Calculated properties

monoclinic W2Ta2S7Se in Cm, monoclinic, P_{S} (site 7 of 7), 1 in 21
functional: HSE12s
near-Fermi-level density of states (DOS, window half-width ≈ 0.4 eV): 0.228 states/eV per atom

monoclinic Ag3CuLi4Sr4O8 in Pm, monoclinic
functional: GW (G₀W₀@r2SCAN)
calculated electronic band gap: 2.95 eV

monoclinic ZnPdLa3 in C2/m, monoclinic
functional: HSE06 hybrid DFT
remark: doubtful: it includes the strain energy of another functional's geometry
ΔHf: -0.48 eV atom⁻¹

(100)-oriented tetragonal FeNb2 surface in I4/mcm, tetragonal, 12.0 Å film
functional: r2SCAN meta-GGA
work function Φ: 3.20 eV

W4Mo4Cr in Fmmm, (010) surface, 4.7 Å film
functional: SG4
remark: doubtful: it includes the strain energy of another functional's geometry
specific surface energy: 3.82 J/m2

δ′-NbN in P63/mmc, hexagonal
functional: DFT-LDA
near-Fermi-level density of states (DOS, window half-width ≈ 0.4 eV): 0.220 states/eV per atom

ZrAg2In in P4mm, (110) surface, 9.0 Å film
functional: r2SCAN meta-GGA
avg. NN distance rNN: 2.863 Å
film thickness measured between the outermost atomic centers: 7.197 Å
minimum atomic pair distance r_min: 2.814 Å

cubic SrBaSi in F-43m, cubic, V_{Sr}^{0}, 24-atom cell, from the pure elements
functional: HSE06 hybrid DFT
remark: doubtful: it includes the strain energy of another functional's geometry
formation enthalpy: 2.13 eV

orthorhombic InPd3 in Pmmn, orthorhombic, Mg_{In}, 1 in 8
functional: HISS
near-Fermi-level density of states (DOS, window half-width ≈ 0.4 eV): 0.251 states/eV per atom

InGa3Al3As7 in R3m, neutral In-on-Ga antisite (site 1 of 3), 42-atom cell, from the pure elements
functional: DFT-LDA
remark: doubtful: it includes the strain energy of another functional's geometry
formation enthalpy: 0.18 eV

(100)-oriented orthorhombic ZnHgSe2 surface in Pna21, orthorhombic, 3.6 Å film
functional: HSE06 hybrid DFT
specific surface energy: 0.17 J/m2

YGaI4 in C2/m, neutral I vacancy (next to 2 Ga and 1 Y), 36-atom cell, from the pure elements
functional: r2SCAN+rVV10
remark: doubtful
formation enthalpy: 3.21 eV

Fe3CoNi3 in R3m, (11-20) surface, 4.9 Å film
functional: DFT (PBEsol)
specific surface energy: 2.68 J/m2

In3Ge in I4/mmm
functional: r2SCAN-L
ΔHf: 0.15 eV atom⁻¹

tetragonal MnCsAs in P4/nmm, tetragonal, Li_{Mn}, 1 in 8
functional: DFT-LDA
largest atomic spin magnetic moment: 3.204 μ_B

monoclinic HfSeTe in Cm, monoclinic, atomically thin sheet, 2 layers
functional: r2SCAN meta-GGA
electron affinity χ: 4.85 eV

triclinic Ge2Bi3SbTe8 in P1, triclinic, Ge_{Te}^{0} (site 8 of 8), 28-atom cell
functional: r2SCAN meta-GGA
calculated largest spacing between adjacent energy levels near the Fermi level: 0.508 eV
calculated E_LUMO − E_HOMO: 0.000 eV

(100)-oriented tetragonal PtB surface in I4/mmm, tetragonal, 3.8 Å film
functional: r2SCAN+D3(BJ)-ATM+SOC
remark: doubtful
near-Fermi-level density of states (DOS, window half-width ≈ 0.2 eV): 0.449 states/eV per atom

(010)-oriented monoclinic Hg2MgSeTe2 surface in Cm, monoclinic, 6.8 Å film
functional: MS0
remark: doubtful: it includes the strain energy of another functional's geometry
specific surface energy: 0.23 J/m2

SrIn2SnO6 in R-3, (11-20) surface, 8.3 Å film
functional: r2SCAN meta-GGA
electron affinity χ: 4.31 eV

Sr2AgCu3P4 in P-4m2, neutral Ag interstitial, 30-atom cell
functional: r2SCAN+SOC
near-Fermi-level density of states (DOS, window half-width ≈ 0.4 eV): 0.309 states/eV per atom

(11-20)-oriented rhombohedral InAuPd2Sc4 surface in R-3m, rhombohedral, 7.1 Å film
functional: MACE-MPA-0 (machine-learned potential)
specific surface energy: 0.95 J/m2

Co3AgCu2 in P3m1
functional: EAM (force field)
remark: without LO-TO splitting
top zone-centre optical mode: 285 cm⁻¹

monoclinic Ga4AgCa in C2/m, monoclinic
functional: DFT (PBEsol)
remark: without LO-TO splitting
top zone-centre optical mode: 227 cm⁻¹

CsLiI2 in Immm, (001) surface, 8.6 Å film
functional: r2SCAN meta-GGA
calculated electronic band gap: 4.16 eV

tetragonal SnNiZr4 in P4/mcc, tetragonal, V_{Sn}^{0}, 24-atom cell
functional: r2SCAN meta-GGA
near-Fermi-level density of states (DOS, window half-width ≈ 0.4 eV): 1.156 states/eV per atom

(101)-oriented tetragonal Sn2Co surface in I4/mcm, tetragonal, 4.1 Å film
functional: vdW-DF-C09
net magnetic moment μ: 0.17 μ_B/atom

LaY4Au5 in P4/mmm, (110) surface, 7.5 Å film
functional: DFT (PBEsol)
near-Fermi-level density of states (DOS, window half-width ≈ 0.2 eV): 0.844 states/eV per atom

Hf2Ta2Se7Te in Pm, neutral Ta vacancy (site 2 of 2), 24-atom cell, from the pure elements
functional: HSE06+D3(BJ)
remark: doubtful: it includes the strain energy of another functional's geometry
formation enthalpy: 3.32 eV

(110)-oriented tetragonal GaRb4I5 surface in I4, tetragonal, 15.9 Å film
functional: r2SCAN meta-GGA
specific surface energy: 0.15 J/m2

tetragonal Al3GaCu4Y2 in P-4m2, tetragonal, Al_{Y}^{0}, 30-atom cell
functional: r2SCAN meta-GGA
near-Fermi-level density of states (DOS, window half-width ≈ 0.4 eV): 0.403 states/eV per atom

(101)-oriented tetragonal Sn4AuCo surface in P4/mmm, tetragonal, 3.7 Å film
functional: r2SCAN meta-GGA
avg. NN distance rNN: 2.624 Å
film thickness measured between the outermost atomic centers: 2.034 Å
minimum atomic pair distance r_min: 2.519 Å